Computed values

Cl at the Σ17 (530)/[001] STGB of body-centered cubic W, one solute atom per 0.88 nm² / r²SCAN (remark: this method missed its lab check) / segregation energy at the most stable site, relative to a substitutional site in bulk W (negative = favorable segregation) -2.80 eV